First-principles data

## amorphous Al50Ca41Si9 oxynitride with 17% N
r2SCAN+rVV10 results
remark: a learned potential made the glass
density: 2.993 g/cm³
Young's modulus: 109 GPa
mean coordination of the cations: 4.87
mean bond length: 2.093 Å
formation energy: -2.90 eV/atom

## non-crystalline Al2O3-ZrO2-SiO2 (molar ratio 53.8:36.9:9.2)
r2SCAN+rVV10 results
remark: a learned potential made the glass
density: 3.776 g/cm³
Young's modulus: 140 GPa
mean coordination of the cations: 4.99
mean bond length: 1.900 Å
formation energy: -3.30 eV/atom

## non-crystalline Ta2O5-Y2O3-TiO2 (molar ratio 55.7:33:11.3)
r2SCAN+rVV10 results
remark: a learned potential made the glass
density: 7.042 g/cm³
Young's modulus: 98.9 GPa
mean coordination of the cations: 6.19
mean bond length: 2.115 Å
formation energy: -3.35 eV/atom

## non-crystalline Al2O3-Ta2O5-ZrO2 (molar ratio 67:16.5:16.5)
r2SCAN+rVV10 results
remark: a learned potential made the glass
density: 4.644 g/cm³
Young's modulus: 143 GPa
mean coordination of the cations: 4.96
mean bond length: 1.882 Å
formation energy: -3.21 eV/atom

## amorphous Ge33Se67
a learned potential results
density: 3.958 g/cm³
number density: 31.01 atoms/nm³
mean coordination: 2.667

## non-crystalline Ta2O5-SiO2 (molar ratio 66.7:33.3)
r2SCAN+rVV10 results
remark: a learned potential made the glass
density: 6.618 g/cm³
Young's modulus: 90.1 GPa
mean coordination of the cations: 5.27
mean bond length: 1.899 Å
formation energy: -3.00 eV/atom

## amorphous Sn68Zn23Hf9 oxide
r2SCAN+rVV10 results
remark: a learned potential made the glass
density: 6.619 g/cm³
Young's modulus: 124 GPa
mean coordination of the cations: 5.60
mean bond length: 2.055 Å
formation energy: -1.90 eV/atom

## non-crystalline ZrO2-TiO2-SiO2-Y2O3 (molar ratio 47.6:25.9:18.4:8.1)
r2SCAN+rVV10 results
remark: a learned potential made the glass
density: 4.498 g/cm³
Young's modulus: 117 GPa
mean coordination of the cations: 5.78
mean bond length: 2.059 Å
formation energy: -3.48 eV/atom